Calculated properties

crystal	space group	theory	result
monoclinic Ag$_{2}$ZnCl$_{5}$	C2/c, No. 15	r2SCAN+rVV10	Ag-4d N(E$_{F}$) per eV per Ag atom 0.86; Zn-3d N(E$_{F}$) per eV per Zn atom 0.033; Cl-3p N(E$_{F}$) per eV per Cl atom 0.46
Ba2ZnAl7	P-4m2	r2SCAN meta-GGA	Ba-5d N(E$_{F}$) per eV per Ba atom 0.25; Zn-3d N(E$_{F}$) per eV per Zn atom 0.009; Al-3p N(E$_{F}$) per eV per Al atom 0.21